Calculated properties

| Compound | Space group | Theory | Result |
|---|---|---|---|
| cubic Mn2WAl | Fm-3m, No. 225 | r2SCAN | electron occupation of the 3d subshell per manganese atom 5.7; occupied Mn 3d band center relative to the Fermi level -2.84 eV; electron occupation of the 5d subshell per tungsten atom 5.1; occupied W 5d band center relative to the Fermi level -2.87 eV; electron occupation of the 3p subshell per aluminum atom 2.7; occupied Al 3p band center relative to the Fermi level -3.54 eV |
| monoclinic C6H8AgN3O2 | P2_1, No. 4 | r²SCAN+rVV10 | electron occupation of the 2p subshell per nitrogen atom 3.8; centre of gravity of the occupied N 2p states with respect to the top of the valence band -5.42 eV; electron occupation of the 1s subshell per hydrogen atom 0.6; centre of gravity of the occupied H 1s states with respect to the top of the valence band -6.43 eV |
| rhombohedral LiTl4Np3Te8 | R-3m, No. 166 | r²SCAN+rVV10 | electron occupation of the 6s subshell per thallium atom 1.9; occupied Tl 6s band center relative to the Fermi level -4.63 eV; electron occupation of the 6p subshell per thallium atom 1.1; electron occupation of the 6d subshell per neptunium atom 2.2; electron occupation of the 5f subshell per neptunium atom 4.1; occupied Np 5f band center relative to the Fermi level -0.85 eV |
| tetragonal Sc2Rh | I4/mcm, No. 140 | r2SCAN | electron occupation of the 3d subshell per scandium atom 1.7; occupied Sc 3d band center relative to the Fermi level -1.85 eV; electron occupation of the 4d subshell per rhodium atom 8.4; occupied Rh 4d band center relative to the Fermi level -2.96 eV |
| tetragonal ZrMn2Pt9 | P4/mmm, No. 123 | r2SCAN | electron occupation of the 4d subshell per zirconium atom 2.9; occupied Zr 4d band center relative to the Fermi level -3.77 eV; electron occupation of the 3d subshell per manganese atom 5.5; occupied Mn 3d band center relative to the Fermi level -2.89 eV; electron occupation of the 5d subshell per platinum atom 9.0; occupied Pt 5d band center relative to the Fermi level -3.49 eV |
| ZnC6H2O4N2·2H2O | P-1 | r²SCAN+rVV10 | electron occupation of the 2p subshell per nitrogen atom 3.4; centre of gravity of the occupied N 2p states with respect to the top of the valence band -4.67 eV; electron occupation of the 1s subshell per hydrogen atom 0.5; centre of gravity of the occupied H 1s states with respect to the top of the valence band -6.74 eV |
| orthorhombic KTlAg2I4 | I222, No. 23 | r²SCAN+rVV10 | electron occupation of the 3p subshell per potassium atom 6.0; centre of gravity of the occupied K 3p states with respect to the top of the valence band -13.53 eV; electron occupation of the 6s subshell per thallium atom 2.0; centre of gravity of the occupied Tl 6s states with respect to the top of the valence band -4.49 eV; electron occupation of the 6p subshell per thallium atom 1.0; electron occupation of the 4d subshell per silver atom 9.9 |
| monoclinic Zr2PdGa3 | Cm, No. 8 | r2SCAN | electron occupation of the 4d subshell per zirconium atom 3.0; occupied Zr 4d band center relative to the Fermi level -1.92 eV; electron occupation of the 4d subshell per palladium atom 9.2; occupied Pd 4d band center relative to the Fermi level -3.68 eV; electron occupation of the 4s subshell per gallium atom 1.0; occupied Ga 4s band center relative to the Fermi level -7.06 eV |